First-principles data

We ran DFT (r2SCAN) on monoclinic Cu5Na8O10 (space group Cm, #8) and found that its net moment is 0.0 μB/atom.
When La6Fe13Al (space group I4/mcm) is calculated with DFT (r2SCAN) (remark: the magnetic order is undecided), the net moment is 0.0 μB/atom.
We ran r²SCAN+rVV10 on ThTiO4 (space group I41/a) and found that its energy of formation is -3.8 eV/atom.
When a (10-11)-oriented hexagonal Ga2Ir3Ba surface (space group P6/mmm, #191) is calculated with DFT (r2SCAN), the surface energy is 1.4 J/m2.